Mg-doped Pbcn HfO2 (3.12 cat.% Mg) with compensating O vacancies on 1.56% of O sites, in-plane lattice fixed to the polar phase's (001) plane at -3% biaxial strain, most stable orientation of this phase, one Hf31MgO63 special quasirandom structure / r2SCAN+rVV10 / effective coordination number of magnesium: 4.9 / mean bond length at Mg sites: 2.013 Å / effective coordination number of hafnium: 5.7 / mean bond length at Hf sites: 2.064 Å / effective coordination number of oxygen: 2.9 / mean bond length at O sites: 2.063 Å